DFT results

| crystal | space group | system | method | remark | surface energy [J/m^2] |
|---|---|---|---|---|---|
| Zr2O3Se | P21 | (120) surface | r²SCAN | - | 0.94 |
| (001) triclinic AgZn₂As₂O₈ surface | P1̄, #2 | - | r²SCAN | - | 0.37 |
| (101̄1) trigonal Al₄Ti₈CN₃ surface | P3̄m1, #164 | - | r²SCAN | - | 2.02 |
| La2SbN | C2/c | (010) surface | r²SCAN+rVV10 | - | 0.60 |
| (100) cubic ordered Mg₀.₇₅Hg₀.₂₅Se surface | Pm3̄m, #221 | - | r²SCAN+rVV10 | - | 0.47 |
| (110) tetragonal NiTb₄Li surface | P4/mcc, #124 | - | r²SCAN | - | 0.70 |
| (010) orthorhombic Ni₂Sr₂GeP surface | Aem2, #39 | spin-paired calculation | r²SCAN | - | 0.71 |
| CaCu4Al | Cmmm | (100) surface | r²SCAN | - | 1.30 |
| (010) orthorhombic ordered In₀.₅Al₀.₅N surface | Pna2₁, #33 | - | r²SCAN+rVV10 | - | 2.16 |
| (112̄0) rhombohedral magnesium hafnate surface | R3c, #161 | - | r²SCAN | - | 1.81 |
| (101) tetragonal AlPd₄Ca surface | I4/mmm, #139 | - | r²SCAN | perhaps lowered by a distortion | 1.35 |
| (101) tetragonal Al₅GeP₄ surface | I4̄, #82 | - | GGA-PBEsol | - | 0.83 |
| (131) orthorhombic CuLu₂KS₄ surface | Cmcm, #63 | - | r²SCAN | - | 0.64 |
| (100) tetragonal Cd₂GeS₄ surface | I4̄, #82 | - | r²SCAN | - | 0.70 |
| Mg2CdAs2 | Pmma | (201) surface | r²SCAN | - | 0.45 |
| (001) tetragonal RhRuGe₃ surface | P4̄c2, #116 | - | r²SCAN | - | 0.95 |